DFT results

Calculations on Sr₃CoNbO₇ in Aea2 with HSE06 yield a calculated band gap of 1.87 eV.